Compound  Space group  Method  ħω_p [eV]  r.m.s. Fermi speed [×10⁵ m/s]  Bulk resistivity × electron mean free path [×10⁻¹⁶ Ω m²]  ω$_{p}$,min [eV]  ħω_p (max) [eV]  Resistivity × MFP along the best axis [×10⁻¹⁶ Ω m²]
Mg$_{5}$Pd$_{6}$Si  Cmmm  r²SCAN  6.24  7.81  10.4  5.57  6.60  9.52